First-principles data

substitutional F on the O site in amorphous Ga-Zn-O (Ga:Zn = 1:1), Fermi level at the conduction band minimum, against ½F2 and ½O2; HSE06 (relaxed in HSE06) (remark: a learned potential made the glass; not checked against measurements); site-to-site standard deviation of the formation energy in charge state +1 0.32 eV
O-site vacancy in 1:2 Sn:Zn amorphous oxide (cation atomic ratio), Fermi level at the conduction band minimum, against ½O2; r2SCAN (remark: a learned potential made the glass; not checked against measurements; some of its traps are shallow in r2SCAN, and may ionise in a larger cell); site-to-site standard deviation of the formation energy in charge state 0 0.31 eV
O-site vacancy in 9:1 In:Sn amorphous oxide (cation atomic ratio), Fermi level at the conduction band minimum, against ½O2; HSE06 (relaxed in HSE06) (remark: a learned potential made the glass; not checked against measurements); site-to-site standard deviation of the formation energy in charge state +2 0.64 eV
interstitial H in amorphous In-Ga-Zn oxide (In:Ga:Zn = 10:1:1), Fermi level at the conduction band minimum, against ½H2; HSE06 (relaxed in HSE06) (remark: a learned potential made the glass; not checked against measurements); width (standard deviation) of the distribution of formation energies over sites for charge -1 (hydride centers only at -1) 0.43 eV
O-site vacancy in 5:1 In:Ge amorphous oxide (cation atomic ratio), Fermi level at the conduction band minimum, against ½O2; DD-PBE0 (remark: a learned potential made the glass; not checked against measurements; some of its traps are shallow in r2SCAN, and may ionise in a larger cell; at some sites another trap is over 1 eV lower); site-to-site standard deviation of the formation energy in charge state 0 0.39 eV
hydrogen interstitial (H_i) in a-In-W-Zn-O with In:W:Zn = 3:1:2, Fermi level at the conduction band minimum, against ½H2; HISS (remark: a learned potential made the glass; not checked against measurements; single trapped electrons weren't searched, and may be lower in hybrids); site-to-site standard deviation of the formation energy in charge state +1 0.19 eV; site-to-site standard deviation of the formation energy in charge state -1 0.53 eV; width (standard deviation) of the distribution of formation energies over sites for charge -1 (hydride centers only at -1) 0.47 eV
O-site vacancy in 2:1 In:Al amorphous oxide (cation atomic ratio), Fermi level at the conduction band minimum, against ½O2; r2SCAN (remark: a learned potential made the glass; not checked against measurements; some of its traps are shallow in r2SCAN, and may ionise in a larger cell); site-to-site standard deviation of the formation energy in charge state 0 0.52 eV
amorphous SnO2 with an O vacancy, Fermi level at the conduction band minimum, against ½O2; DD-PBE0 (remark: a learned potential made the glass; not checked against measurements); site-to-site standard deviation of the formation energy in charge state +2 0.57 eV
oxygen interstitial defect in a-In-Zn-O, In/Zn = 1/2, Fermi level at the conduction band minimum, against ½O2; HSE06 (relaxed in HSE06) (remark: a learned potential made the glass; not checked against measurements, and a related check on crystals missed); site-to-site standard deviation of the formation energy in charge state -2 0.37 eV
V_O in a-In-Al-Zn-O (In:Al:Zn = 3:1:2), Fermi level at the conduction band minimum, against ½O2; DD-PBE0 (remark: a learned potential made the glass; not checked against measurements); site-to-site standard deviation of the formation energy in charge state +2 0.70 eV